Calculated properties

At the r²SCAN level, orthorhombic RbLiY$_2$O$_4$ (Cmcm) shows a VB1–VB2 splitting of 0.00 eV.

According to r²SCAN+rVV10 shifted to the HSE06 gap, Bi2Po2S (R-3m) has a refractive index in the long-wavelength limit of 4.97, an optical permittivity ε$_{opt}$ of 24.7, an optical constant n at 589 nm of 6.14, a Δn (long-wavelength limit) of 0.348, a birefringence at a wavelength of 589 nm of 0.209 and a photon energy at which the direct absorption coefficient reaches 1 μm⁻¹ of 0.81 eV.